DFT results

[WC] SnS, two-dimensional structure: IP = 4.46 eV
[PBEsol+SOC] InGaS2, two-dimensional structure, +3% equibiaxial in-plane strain (remark: doubtful): IP = 6.32 eV